DFT (r2SCAN) gives tetragonal Fe$_2$B a 400–700 nm absorption cross section per volume of a sphere in water in the small-particle limit of 12 μm²/μm³ and a 700–1350 nm absorption cross section per volume of a sphere in water in the small-particle limit of 5.1 μm²/μm³. DFT (r2SCAN) predicts that Sc$_2$YSe$_4$ (space group Cmcm, No. 63) has a 400–700 nm absorption cross section per volume of a sphere in water in the small-particle limit of 2.3 μm²/μm³ and a 700–1350 nm absorption cross section per volume of a sphere in water in the small-particle limit of 10 μm²/μm³.